compound & symmetry & system & theory & remark & energy of formation [eV] \\
\hline
ordered CdS0.75Se0.25 & P-43m & neutral S-on-Se antisite defect, 32-atom host supercell, chemical potentials taken from the elemental phases & DFT (PBE) & - & -0.09 \\
ordered W0.5Mo0.5Se2 & Pmma & neutral vacant Se site (next to 1 Mo and 2 W), 24-atom host supercell, chemical potentials taken from the elemental phases & r2SCAN+rVV10 & doubtful: it includes the strain energy of another functional's geometry & 3.57 \\
TiSn3S7Te & R3m & neutral Sn vacancy, 24-atom cell, from the pure elements & PET-OMat-S (machine-learned potential) & - & 2.11 \\
SiCO4 & P2 & neutral vacant Si site (site 2 of 2), 36-atom host supercell, chemical potentials taken from the elemental phases & DFT (PBEsol) & - & 14.55 \\